Relaxed structures from a DFT study of one Ca atom on free-standing monolayer 1H-WSe2 with a vacancy of one W and all its six Se neighbours

They can include metastable forms and reference structures, such as a clean host or a free molecule. Learned potentials proposed many of the starting structures, and made any amorphous part.

A slab (CaSe48W26), relaxed in r2SCAN+rVV10:
75
Lattice="14.8463 8.5715 0 -14.8463 8.5715 0 0 0 17" pbc="T T F"
Se -1.573 4.745 6.804
Se 1.571 4.744 6.804
Se -9.953 7.561 6.804
Se 9.951 7.561 6.804
Se -3.324 13.41 6.804
Se 3.322 13.41 6.804
Se -2.885 1.666 6.91
Se 2.884 1.666 6.91
Se -8.179 4.722 6.863
Se -4.848 4.654 6.884
Se 4.846 4.654 6.883
Se 8.177 4.722 6.863
Se -6.596 7.589 6.859
Se -3.275 7.638 6.859
Se 3.273 7.638 6.859
Se 6.594 7.589 6.859
Se -0.001 7.7 6.863
Se -8.393 10.442 6.883
Se 8.391 10.442 6.883
Se -4.978 10.489 6.859
Se 4.976 10.489 6.859
Se -1.608 10.618 6.883
Se 1.606 10.618 6.883
Se -0.001 13.812 6.909
W -4.725 2.728 8.529
W 4.723 2.728 8.529
W -1.294 2.957 8.502
W 1.292 2.957 8.502
W -9.868 5.697 8.513
W -6.527 5.67 8.52
W -3.236 5.695 8.511
W -0.001 5.749 8.513
W 3.235 5.695 8.511
W 6.526 5.67 8.52
W 9.867 5.697 8.513
W -11.64 8.213 8.502
W 11.639 8.214 8.502
W -8.298 8.527 8.511
W 8.296 8.527 8.51
W -4.95 8.572 8.515
W 4.948 8.572 8.515
W -1.648 8.656 8.52
W 1.646 8.656 8.52
W -6.674 11.389 8.52
W 6.672 11.389 8.52
W -3.315 11.494 8.51
W 3.313 11.494 8.51
W -0.001 11.688 8.529
W -1.915 14.545 8.502
W 1.913 14.545 8.502
Ca -0.001 0 9.91
Se -2.793 1.612 10.142
Se 2.791 1.612 10.142
Se -0.001 13.92 10.142
Se -8.185 4.725 10.174
Se -4.844 4.667 10.159
Se -1.582 4.734 10.196
Se 1.58 4.734 10.196
Se 4.842 4.667 10.159
Se 8.184 4.726 10.174
Se -9.958 7.574 10.196
Se -6.598 7.593 10.171
Se -3.278 7.634 10.171
Se 3.276 7.633 10.171
Se 6.596 7.593 10.171
Se 9.956 7.574 10.196
Se -0.001 7.693 10.174
Se -8.385 10.433 10.159
Se 8.383 10.433 10.159
Se -4.973 10.488 10.171
Se 4.971 10.488 10.171
Se -1.621 10.616 10.159
Se 1.619 10.616 10.159
Se -3.31 13.407 10.196
Se 3.308 13.407 10.196
